{"formula": "NaZn2(SO3)2(OH)·H2O", "sg": "P-1", "xc": "r2SCAN+rVV10", "stiffness matrix element C44 [GPa]": 19.2, "stiffness matrix element C55 [GPa]": 23.6, "stiffness matrix element C66 [GPa]": 28.7, "stiffness matrix element C14 [GPa]": -12.1, "stiffness matrix element C15 [GPa]": 2.6, "stiffness matrix element C16 [GPa]": 7.6}
{"formula": "NaTl2YBr6", "sg": "P21/c", "xc": "r2SCAN+rVV10", "EFG V_zz (Na) [×10²¹ V/m²]": 0.184, "(V_xx − V_yy)/V_zz at the Na site": 0.66, "abs(C_Q) for Na [MHz]": 0.463, "highest ν_NQR(Na) [MHz]": 0.247, "EFG V_zz (Tl) [×10²¹ V/m²]": -4.03, "(V_xx − V_yy)/V_zz at the Tl site": 0.35}